We ran DFT-LDA on Mg2Ni4AsP3 in Amm2, #38 (+3.6% shear strain between [100] and [001]) and found that its mean density of states in a window of roughly ±0.2 eV centred on E_F is 0.417 states/eV per atom, its strain energy per atom is 1.748 meV per atom and its τ is 1.117 GPa.